{"formula": "perovskite-type SrTiO3/BaZrO3 superlattice with (110) interfaces", "case": "alternating 3 and 1 cation planes, zero stress", "xc": "r2SCAN+rVV10", "remark": "not checked against measurements", "ΔEf w.r.t. 0.75 SrTiO3 + 0.25 BaZrO3 (both perovskite) [meV per formula unit]": 133.7}